When CaIrGe [P4/nmm, tetragonal] is calculated with DFT-r2SCAN, the free-carrier plasma frequency is 3.54 eV, the rms band velocity at the Fermi level is 4.38 ×10⁵ m/s, the resistivity–mean free path product (ρλ) is 17.9 ×10⁻¹⁶ Ω m², the minimum plasma frequency is 3.28 eV, the plasma frequency along the direction where it is highest is 3.66 eV and the electrical resistivity times electron mean free path (ρ·λ) for transport along the best axis is 16.6 ×10⁻¹⁶ Ω m².
When Rb3I2Br [Immm, orthorhombic] is calculated with r2SCAN+rVV10 shifted to the HSE06 gap, the RI (long-wavelength limit) is 1.67, the optical dielectric constant is 2.79, the refractive index at 589 nm is 1.70, the Δn(λ → ∞) is 0.002, the double refraction for 589 nm light is 0.002 and the Abbe number is 30.